First-principles data

| crystal | system | functional | remark | result |
|---|---|---|---|---|
| clean m-HfO₂(001) | C atom (bonded to H and 2 O, and to O of the surface) of intact adsorbed HCOOH, coverage 0.95 per nm² | r2SCAN on r2SCAN+rVV10 geometries | the surface is metastable, as it has a lower form; at best metastable, as a reacted form is lower; a bond of the surface opens | Bader charge of C (ground state) 1.64 e; Bader charge of C (with the core hole, counting its charge) 0.49 e; adsorbate's gain of Bader electrons with the core hole (which overstates the charge transfer) 0.75 |
| α-cristobalite SiO2(101) with 4.9 single silanols per nm² | C atom (in C6H18N3Zr; bonded to 2 H, N and C; one of 2 alike) of the adsorbed product of the step O-Zr(NEtMe)3* + NH3 → O-Zr(NH2)(NEtMe)2* + HNEtMe (earlier: Zr(NEtMe)4 binds at O-H and loses NEtMe as HNEtMe), coverage 0.61 per nm² | r2SCAN on r2SCAN+rVV10 geometries | the product may have lower forms | Bader charge of C (ground state) 0.46 e; Bader charge of C (with the core hole, counting its charge) -0.73 e; adsorbate's gain of Bader electrons with the core hole (which overstates the charge transfer) 0.07; range of the initial-state C 1s shifts over the like atoms (highest less lowest) 0.07 eV |